Simulation summary

Mo9O21(PO4) (space group P1)
functional: r²SCAN+U
shear modulus: 68 GPa
Young's modulus: 176 GPa

Na2BaCdP2 (space group Pmc2_1)
functional: r²SCAN+rVV10
shear modulus: 15.3 GPa
Young's modulus: 39.3 GPa

LuNiSi2 (space group Immm)
functional: r²SCAN
shear modulus: 82.9 GPa
Young's modulus: 206 GPa

NaLiTe (space group Pnma)
functional: r²SCAN
shear modulus: 17 GPa
Young's modulus: 42 GPa

LiSrAs (space group P6_3/mmc)
functional: r²SCAN
shear modulus: 36 GPa
Young's modulus: 85 GPa

ZrIrB (space group P-62m)
functional: r²SCAN
shear modulus: 142.7 GPa
Young's modulus: 360 GPa

K3Au3Bi2 (space group R-3m)
functional: r²SCAN+rVV10
shear modulus: 12 GPa
Young's modulus: 31 GPa

Heusler Ni2ZrAl
functional: r²SCAN
shear modulus: 35.9 GPa
Young's modulus: 100 GPa

Zr6CuIn2 (space group P-62m)
functional: r²SCAN
shear modulus: 50.9 GPa
Young's modulus: 132 GPa

Sb2C6AsF9 (space group Pm)
functional: r²SCAN+rVV10
shear modulus: 31 GPa
Young's modulus: 76 GPa

Mg3B2O2 (space group R-3m)
functional: GGA-PBE
shear modulus: 104 GPa
Young's modulus: 253 GPa

Ba2Pt9Ag2Zn6 (space group R-3m)
functional: r²SCAN
shear modulus: 50 GPa
Young's modulus: 134 GPa